Calculated properties

- ThSiO4(100) (I41/amd) deposited on Sb2Te2Se(0001) (R-3m): r²SCAN+rVV10 with HSE06 band edges VBM of ThSiO4 relative to Sb2Te2Se -3.39 eV, CBM of ThSiO4 relative to Sb2Te2Se 3.21 eV
- R-3 BaSnF6(10-10) on Fd-3m Si(100): r²SCAN+rVV10 with HSE06 band edges VBM of BaSnF6 relative to Si -6.61 eV, CBM of BaSnF6 relative to Si 0.0284 eV
- SrO(100) (Fm-3m) deposited on ZrO2(100) (P42/nmc), lattice match 4: r²SCAN+rVV10 with HSE06 band edges VBM of SrO relative to ZrO2 0.568 eV, CBM of SrO relative to ZrO2 -0.350 eV
- YNiSb(110) (F-43m) deposited on AgI(110) (F-43m): r²SCAN+rVV10 with HSE06 band edges VBM of YNiSb relative to AgI 1.40 eV, CBM of YNiSb relative to AgI -0.474 eV
- HfZrO4(102) (P21) [ferroelectric hafnia (210)] deposited on CuGaS2(101) (I-42d): r²SCAN+rVV10 with HSE06 band edges VBM of HfZrO4 relative to CuGaS2 -3.22 eV, CBM of HfZrO4 relative to CuGaS2 0.315 eV
- GeSb2Te4(0001) (R-3m) deposited on GeO2(100) (P42/mnm): r²SCAN+rVV10 with HSE06 band edges VBM of GeSb2Te4 relative to GeO2 4.05 eV, CBM of GeSb2Te4 relative to GeO2 0.528 eV
- Zn2SnO4(101) (Imma) [spinel (111)] deposited on InS(101) (Pnnm): r²SCAN+rVV10 with HSE06 band edges VBM of Zn2SnO4 relative to InS -1.91 eV, CBM of Zn2SnO4 relative to InS -0.980 eV
- Nd2O3(0001) (P-3m1) deposited on ZnO(0001)B (P63mc), lattice match 2: r²SCAN+rVV10 with HSE06 band edges (remark: 4f levels left out) VBM of Nd2O3 relative to ZnO 0.549 eV, CBM of Nd2O3 relative to ZnO 3.30 eV
- I-42m Ag2BaGeS4(100) on P63/mmc InSe(0001): r²SCAN+rVV10 with HSE06 band edges VBM of Ag2BaGeS4 relative to InSe 0.347 eV, CBM of Ag2BaGeS4 relative to InSe 0.852 eV
- WS2(0001) (P63/mmc) deposited on CaSnO3(0001) (R-3): r²SCAN+rVV10 with HSE06 band edges VBM of WS2 relative to CaSnO3 0.564 eV, CBM of WS2 relative to CaSnO3 -2.74 eV
- PbTe(100) (Fm-3m) deposited on ZrSiO4(110) (I41/amd): r²SCAN+rVV10 with HSE06 band edges VBM of PbTe relative to ZrSiO4 4.62 eV, CBM of PbTe relative to ZrSiO4 -1.48 eV
- NdOCl(001) (P4/nmm) deposited on MoSe2(0001) (P63/mmc), lattice match 2: r²SCAN+rVV10 with HSE06 band edges (remark: 4f levels left out) VBM of NdOCl relative to MoSe2 -2.57 eV, CBM of NdOCl relative to MoSe2 1.97 eV
- KH(110) (Fm-3m) deposited on ZnO(11-20) (P63mc): r²SCAN+rVV10 with HSE06 band edges VBM of KH relative to ZnO 0.312 eV, CBM of KH relative to ZnO 2.30 eV
- MoSe2(0001) (P63/mmc) deposited on SnS(100) (Pnma): r²SCAN+rVV10 with HSE06 band edges VBM of MoSe2 relative to SnS -0.602 eV, CBM of MoSe2 relative to SnS -0.430 eV
- Na3P(0001) (P63/mmc) deposited on MoSe2(0001) (P63/mmc): r²SCAN+rVV10 with HSE06 band edges VBM of Na3P relative to MoSe2 0.754 eV, CBM of Na3P relative to MoSe2 0.510 eV
- InGaP2(100) (P-4m2) [zincblende (110)] deposited on InGaO3(11-20) (P63/mmc): r²SCAN+rVV10 with HSE06 band edges VBM of InGaP2 relative to InGaO3 2.54 eV, CBM of InGaP2 relative to InGaO3 1.03 eV
- LiRhO2(0001) (R-3m) deposited on SrTiO3(110) (Pm-3m): r²SCAN+rVV10 with HSE06 band edges VBM of LiRhO2 relative to SrTiO3 2.10 eV, CBM of LiRhO2 relative to SrTiO3 2.14 eV
- LiNbO2(0001) (P63/mmc) deposited on AgLaOS(001) (P4/nmm): r²SCAN+rVV10 with HSE06 band edges VBM of LiNbO2 relative to AgLaOS 2.11 eV, CBM of LiNbO2 relative to AgLaOS 2.08 eV
- Imma BaPbO3(110) on Fm-3m ZrO2(111), fit 3: r²SCAN+rVV10 with HSE06 band edges VBM of BaPbO3 relative to ZrO2 0.394 eV, CBM of BaPbO3 relative to ZrO2 -4.08 eV
- Ge(111) (Fd-3m) deposited on MgWO4(010) (P2/c): r²SCAN+rVV10 with HSE06 band edges VBM of Ge relative to MgWO4 4.23 eV, CBM of Ge relative to MgWO4 0.0840 eV
- F-43m CdTe(110) on I4/mmm Sr4As2O(001): r²SCAN+rVV10 with HSE06 band edges VBM of CdTe relative to Sr4As2O -0.380 eV, CBM of CdTe relative to Sr4As2O -0.837 eV
- As2Te3(001) (C2/m) deposited on DyCl3(001) (Cmcm): r²SCAN+rVV10 with HSE06 band edges (remark: 4f levels left out) VBM of As2Te3 relative to DyCl3 3.74 eV, CBM of As2Te3 relative to DyCl3 -0.381 eV
- BaGeF6(10-10) (R-3m) deposited on Ag2BaSnS4(001) (I222): r²SCAN+rVV10 with HSE06 band edges VBM of BaGeF6 relative to Ag2BaSnS4 -6.07 eV, CBM of BaGeF6 relative to Ag2BaSnS4 1.16 eV
- In4Te3(100) (Pnnm) deposited on RbErS2(10-14) (R-3m): r²SCAN+rVV10 with HSE06 band edges (remark: 4f levels left out) VBM of In4Te3 relative to RbErS2 2.16 eV, CBM of In4Te3 relative to RbErS2 -0.540 eV
- Mg2GeO4(111) (Fd-3m) deposited on Ba5Nb4O15(0001) (P-3m1): r²SCAN+rVV10 with HSE06 band edges VBM of Mg2GeO4 relative to Ba5Nb4O15 0.887 eV, CBM of Mg2GeO4 relative to Ba5Nb4O15 2.04 eV
- Li2Te(110) (Fm-3m) deposited on Ga2O3(100) (C2/m): r²SCAN+rVV10 with HSE06 band edges VBM of Li2Te relative to Ga2O3 3.49 eV, CBM of Li2Te relative to Ga2O3 2.24 eV
- ThCl4(100) (I41/amd) deposited on Rb2S(110) (Fm-3m): r²SCAN+rVV10 with HSE06 band edges VBM of ThCl4 relative to Rb2S -4.04 eV, CBM of ThCl4 relative to Rb2S -1.92 eV
- SrAu2O4(110) (I41/a) deposited on Ga2AsP(100) (P-4m2) [zincblende (110)]: r²SCAN+rVV10 with HSE06 band edges VBM of SrAu2O4 relative to Ga2AsP -1.42 eV, CBM of SrAu2O4 relative to Ga2AsP -0.0477 eV
- PrBr3(10-11) (P63/m) deposited on MoTe2(0001) (P63/mmc): r²SCAN+rVV10 with HSE06 band edges (remark: 4f levels left out) VBM of PrBr3 relative to MoTe2 -2.61 eV, CBM of PrBr3 relative to MoTe2 0.496 eV
- TmOI(001) (P4/nmm) deposited on Cu2ZnSnS4(001) (I-4), lattice match 2: r²SCAN+rVV10 with HSE06 band edges (remark: 4f levels left out) VBM of TmOI relative to Cu2ZnSnS4 -1.58 eV, CBM of TmOI relative to Cu2ZnSnS4 1.10 eV
- I-42d AgAlSe2(103) on P63/mmc K3As(10-10): r²SCAN+rVV10 with HSE06 band edges VBM of AgAlSe2 relative to K3As -1.27 eV, CBM of AgAlSe2 relative to K3As 0.313 eV
- InSb(100) (F-43m) deposited on BaAgP(10-10) (P63/mmc), lattice match 2: r²SCAN+rVV10 with HSE06 band edges VBM of InSb relative to BaAgP -0.271 eV, CBM of InSb relative to BaAgP -0.917 eV